[HSE06 hybrid DFT] Cd3CeCs2F12 (R-3m, No. 166): calculated least direct gap = 2.96 eV, calculated band gap with spin-orbit coupling = 2.89 eV